Calculated properties

According to DFT (r2SCAN), oxygen vacancy with 2 incorporated hydrogen atoms near the interface of amorphous Al2O3 on amorphous SiO2 (distance from interface 1 into the amorphous Al2O3: 0.6 Å) (remark: one site in one model; shallow levels aren't counted; the passivant doesn't stay bonded at the defect; includes a wider rearrangement of the stack; its depth differs with its charge) has a stable defect charge at E_F − E_V = 0, with E_V that of a-Al2O3 of 4 e and a charge state of lowest formation energy at the conduction band minimum of amorphous Al2O3 of 0.00 e.